Computed values

## C12H11Br2NO2 (P-1)
r2SCAN+rVV10 shifted to the HSE06 gap results
long-wavelength refractive index: 1.91
ε_∞: 3.64
n at 589 nm: 2.04
long-wavelength Δn: 0.668
refractive-index anisotropy at 589 nm: 0.917
direct absorption onset at α = 1 μm⁻¹: 2.97 eV

## K(NH3)2Cl (#15)
r2SCAN+rVV10 shifted to the HSE06 gap results
long-wavelength refractive index: 1.56
ε_∞: 2.43
n at 589 nm: 1.57
long-wavelength Δn: 0.020
refractive-index anisotropy at 589 nm: 0.022
Abbe no.: 53

## MnZrNbO6 (#102)
r2SCAN+U shifted to the HSE06 gap results
long-wavelength refractive index: 2.23
ε_∞: 4.95
n at 589 nm: 2.31
long-wavelength Δn: 0.200
refractive-index anisotropy at 589 nm: 0.216
Abbe no.: 18

## rubidium hexafluoridobromate(V) (RbBrF6) (#148)
r2SCAN shifted to the HSE06 gap results
long-wavelength refractive index: 1.71
ε_∞: 2.94
n at 589 nm: 1.76
long-wavelength Δn: 0.016
refractive-index anisotropy at 589 nm: 0.014
Abbe no.: 23

## LiEuAs2O7 (P1)
r2SCAN shifted to the HSE06 gap results
long-wavelength refractive index: 1.66
ε_∞: 2.75
n at 589 nm: 1.68
long-wavelength Δn: 0.044
refractive-index anisotropy at 589 nm: 0.049
Abbe no.: 43

## Ag2MgMnCl6 (#146)
r2SCAN+U shifted to the HSE06 gap results
long-wavelength refractive index: 1.86
ε_∞: 3.44
n at 589 nm: 1.89
long-wavelength Δn: 0.038
refractive-index anisotropy at 589 nm: 0.041
Abbe no.: 38

## C10H24AlNO (#2)
r2SCAN+rVV10 shifted to the HSE06 gap results
long-wavelength refractive index: 1.60
ε_∞: 2.56
n at 589 nm: 1.62
long-wavelength Δn: 0.018
refractive-index anisotropy at 589 nm: 0.018
Abbe no.: 54

## InAlSe2 (Cm)
r2SCAN+rVV10 shifted to the HSE06 gap results
long-wavelength refractive index: 2.96
ε_∞: 8.75
n at 589 nm: 3.23
long-wavelength Δn: 0.382
refractive-index anisotropy at 589 nm: 0.059
direct absorption onset at α = 1 μm⁻¹: 1.41 eV

## Rb4PbMg3F12 (#229)
r2SCAN shifted to the HSE06 gap results
long-wavelength refractive index: 1.51
ε_∞: 2.28
n at 589 nm: 1.52
Abbe no.: 66
direct absorption onset at α = 1 μm⁻¹: 7.06 eV
theoretical absorption onset relative to the band gap: 0.02 eV

## CaBi7Ti6O24 (#1)
r2SCAN shifted to the HSE06 gap results
long-wavelength refractive index: 2.47
ε_∞: 6.11
n at 589 nm: 2.64
long-wavelength Δn: 0.087
refractive-index anisotropy at 589 nm: 0.176
direct absorption onset at α = 1 μm⁻¹: 1.54 eV

## FrRbAt2O6 (#6)
r2SCAN shifted to the HSE06 gap results
long-wavelength refractive index: 2.12
ε_∞: 4.50
n at 589 nm: 2.23
long-wavelength Δn: 0.114
refractive-index anisotropy at 589 nm: 0.142
Abbe no.: 13

## Na2ReF7 (#15)
r2SCAN shifted to the HSE06 gap results
long-wavelength refractive index: 1.53
ε_∞: 2.34
n at 589 nm: 1.54
long-wavelength Δn: 0.022
refractive-index anisotropy at 589 nm: 0.022
Abbe no.: 48

## LaMnF5 (#15)
r2SCAN+U shifted to the HSE06 gap results
long-wavelength refractive index: 1.47
ε_∞: 2.17
n at 589 nm: 1.48
long-wavelength Δn: 0.021
refractive-index anisotropy at 589 nm: 0.022
Abbe no.: 70

## Ag2Ti2P2S11 (#62)
r2SCAN+rVV10 shifted to the HSE06 gap results
long-wavelength refractive index: 2.69
ε_∞: 7.22
n at 589 nm: 3.01
long-wavelength Δn: 0.120
refractive-index anisotropy at 589 nm: 0.274
direct absorption onset at α = 1 μm⁻¹: 2.21 eV

## BaMgSe2 (#62)
r2SCAN+rVV10 shifted to the HSE06 gap results
long-wavelength refractive index: 2.29
ε_∞: 5.26
n at 589 nm: 2.41
long-wavelength Δn: 0.029
refractive-index anisotropy at 589 nm: 0.042
direct absorption onset at α = 1 μm⁻¹: 3.39 eV

## cadmium(II) telluride (CdTe) (#136)
r2SCAN shifted to the HSE06 gap+SOC results
long-wavelength refractive index: 2.61
ε_∞: 6.81
n at 589 nm: 2.90
long-wavelength Δn: 0.029
refractive-index anisotropy at 589 nm: 0.034
direct absorption onset at α = 1 μm⁻¹: 1.53 eV
expt.: CdTe (F-43m): refractive index = 2.7 (at 3000 nm), electronic permittivity = 7.3

## Cs2Cu2SeS (#38)
r2SCAN+rVV10 shifted to the HSE06 gap results
long-wavelength refractive index: 2.03
ε_∞: 4.11
n at 589 nm: 2.19
long-wavelength Δn: 0.356
refractive-index anisotropy at 589 nm: 0.592
direct absorption onset at α = 1 μm⁻¹: 2.61 eV

## Cs5H2F3 (C2/m)
r2SCAN+rVV10 shifted to the HSE06 gap results
long-wavelength refractive index: 1.60
ε_∞: 2.56
n at 589 nm: 1.63
long-wavelength Δn: 0.007
refractive-index anisotropy at 589 nm: 0.009
Abbe no.: 30

## C12H36Br2P4Tc (#121)
r2SCAN+rVV10 shifted to the HSE06 gap results
long-wavelength refractive index: 1.77
ε_∞: 3.12
n at 589 nm: 1.80
long-wavelength Δn: 0.014
refractive-index anisotropy at 589 nm: 0.018
direct absorption onset at α = 1 μm⁻¹: 2.86 eV

## Fr2AgBiCl6 (#225)
r2SCAN shifted to the HSE06 gap+SOC results
long-wavelength refractive index: 2.06
ε_∞: 4.23
n at 589 nm: 2.22
direct absorption onset at α = 1 μm⁻¹: 2.85 eV
theoretical absorption onset relative to the band gap: 0.50 eV
direct absorption onset at α = 10 μm⁻¹: 2.95 eV

## RbSrVF6 (Imma)
r2SCAN+U shifted to the HSE06 gap results
long-wavelength refractive index: 1.46
ε_∞: 2.12
n at 589 nm: 1.47
long-wavelength Δn: 0.044
refractive-index anisotropy at 589 nm: 0.047
Abbe no.: 80

## Ra2TeF2 (#139)
r2SCAN shifted to the HSE06 gap+SOC results
long-wavelength refractive index: 2.06
ε_∞: 4.25
n at 589 nm: 2.16
long-wavelength Δn: 0.070
refractive-index anisotropy at 589 nm: 0.100
Abbe no.: 15

## La2OTe2 (#72)
r2SCAN+rVV10 shifted to the HSE06 gap results
long-wavelength refractive index: 2.78
ε_∞: 7.71
n at 589 nm: 3.11
long-wavelength Δn: 0.061
refractive-index anisotropy at 589 nm: 0.233
direct absorption onset at α = 1 μm⁻¹: 1.93 eV

## LiSr2PaS5 (#36)
r2SCAN+rVV10 shifted to the HSE06 gap results
long-wavelength refractive index: 2.36
ε_∞: 5.57
n at 589 nm: 2.54
long-wavelength Δn: 0.197
refractive-index anisotropy at 589 nm: 0.251
direct absorption onset at α = 1 μm⁻¹: 2.48 eV

## Ba4PaRu3O12 (Cm)
r2SCAN shifted to the HSE06 gap results
long-wavelength refractive index: 2.61
ε_∞: 6.84
n at 589 nm: 2.37
long-wavelength Δn: 0.797
refractive-index anisotropy at 589 nm: 0.392
direct absorption onset at α = 1 μm⁻¹: 1.71 eV

## Na3B6O10Br (#62)
r2SCAN shifted to the HSE06 gap results
long-wavelength refractive index: 1.57
ε_∞: 2.48
n at 589 nm: 1.59
long-wavelength Δn: 0.037
refractive-index anisotropy at 589 nm: 0.039
Abbe no.: 61

## Sr4BiSbO (#107)
r2SCAN shifted to the HSE06 gap+SOC results
long-wavelength refractive index: 2.79
ε_∞: 7.77
n at 589 nm: 3.32
long-wavelength Δn: 0.089
refractive-index anisotropy at 589 nm: 0.120
direct absorption onset at α = 1 μm⁻¹: 1.33 eV

## CaFeO2I (#12)
r2SCAN+U shifted to the HSE06 gap results
long-wavelength refractive index: 1.98
ε_∞: 3.91
n at 589 nm: 2.06
long-wavelength Δn: 0.113
refractive-index anisotropy at 589 nm: 0.127
direct absorption onset at α = 1 μm⁻¹: 3.19 eV

## LiTl3Te2S6 (#12)
r2SCAN shifted to the HSE06 gap results
long-wavelength refractive index: 4.02
ε_∞: 16.2
n at 589 nm: 5.09
long-wavelength Δn: 0.288
refractive-index anisotropy at 589 nm: 0.525
direct absorption onset at α = 1 μm⁻¹: 0.97 eV

## Bi2OSF2 (#26)
r2SCAN shifted to the HSE06 gap+SOC results
long-wavelength refractive index: 2.52
ε_∞: 6.37
n at 589 nm: 2.70
long-wavelength Δn: 0.192
refractive-index anisotropy at 589 nm: 0.246
Abbe no.: 10

## NaTaSiO5 (#15)
r2SCAN shifted to the HSE06 gap results
long-wavelength refractive index: 1.83
ε_∞: 3.34
n at 589 nm: 1.86
long-wavelength Δn: 0.098
refractive-index anisotropy at 589 nm: 0.109
Abbe no.: 36

## PbCdGeO5 (#15)
r2SCAN shifted to the HSE06 gap results
long-wavelength refractive index: 2.04
ε_∞: 4.17
n at 589 nm: 2.13
long-wavelength Δn: 0.033
refractive-index anisotropy at 589 nm: 0.029
direct absorption onset at α = 1 μm⁻¹: 2.66 eV